Computed values

ZnAlON (space group Pca21) / DFT-r2SCAN / density 4.61 g/cm³ / energy above competing phases 9 meV/atom / cohesive energy 4.86 eV/atom
As8S3 (space group R-3m, rhombohedral) / r2SCAN+rVV10 / density 4.80 g/cm³ / energy above competing phases 59 meV/atom / cohesive energy 3.10 eV/atom / states at Fermi level 0.10 per eV per atom
Bi2TiO5 (space group Cmc21) / DFT-r2SCAN / density 7.31 g/cm³ / energy above competing phases 14 meV/atom / cohesive energy 5.00 eV/atom
Li2Pd3Pt (space group C2/m) / DFT-r2SCAN / density 10.31 g/cm³ / energy above competing phases 39 meV/atom / cohesive energy 3.88 eV/atom / states at Fermi level 0.70 per eV per atom